Calculated properties

TaVPd2Si4 in P4/mmm was studied in r2SCAN, where its lowest q = 0 optical phonon frequency ν_opt (minus sign if imaginary) equals 55.65 cm^-1.

Within LDA, rhombohedral HfYN₂ in No. 166 is found to have a DOS within ~0.2 eV of EF of 0.214 states/eV per atom and a mean carrier speed at the Fermi energy of 9.136 10⁵ m/s.

monoclinic Fr₃AtI₂Br₃Cl₃ in No. 8 was studied in r2SCAN, where its highest Gamma-point phonon wavenumber of the calculated cell equals 234.7 cm^-1 and its E_mix (ref. FrIBrCl and FrAtBrCl, both R3m) equals 0.095 meV/atom.

orthorhombic LiNa₂BrI₂ in No. 63 was studied in r2SCAN, where its static εr equals 16.2.

Within M06-2X, cubic AlPtTa in No. 216 is found to have a calculated Eg (direct) of 3.634 eV.

Within BEEF-vdW, trigonal ordered Ti₀.₅Zr₀.₅S₀.₅Se₁.₅ in No. 156 (cell parameters taken from TiPtSSe₃) (remark: doubtful: it relaxed to a cell whose proportions differ from the given one's by over 8%) is found to have a calculated electronic band gap of 0.00 eV.

Within r2SCAN+D3(BJ), hexagonal MoN (molybdenum mononitride) in No. 194 (ε_[0001] = -0.5%, uniaxial) is found to have a DOS within ~0.2 eV of EF of 0.352 states/eV per atom, an elastic strain energy of 0.501 meV/atom and a stress along the uniaxial loading direction (positive for tension) of -3.276 GPa.

Within PBEsol, trigonal Al₂In₄As₃Sb₃ in No. 156 is found to have a ΔEf of -0.11 eV atom⁻¹.

Within LDA, monoclinic Zn₆S₃TeSe₂ in No. 5 (remark: doubtful: it includes the strain energy of another functional's geometry) is found to have an E_mix (ref. Zn₂STe and Zn₂SSe, both P4̄m2) of 3.438 meV/atom.

Within r2SCAN, orthorhombic Ba₄SbI₄Cl in No. 71 is found to have an electron effective mass of 0.50 m0.

Within PBEsol, tetragonal Rb₂Cs₂OI₂ in No. 139 (remark: doubtful) is found to have a mean high-frequency relative permittivity of 3.106 and a directionally averaged long-wavelength refractive index of 1.762.

tetragonal Al₅N₂As₃ in No. 119 (cell parameters taken from Ga₅N₂As₃) was studied in HSE06, where its calculated Eg (direct) equals 1.787 eV.